r2SCAN meta-GGA run on ordered Mg0.25Zn0.75S0.75Se0.25 [Amm2, no. 38], -2% (001) biaxial strain finished: energy relative to the unstrained cell = 4.376 meV/atom, mean in-plane stress, positive in tension = -1.693 GPa
GFN1-xTB (tight binding) run on RuO2 [P42/mnm], -0.75% biaxial strain in the (001) plane finished: energy relative to the unstrained cell = 0.826 meV/atom, mean in-plane stress, positive in tension = -2.263 GPa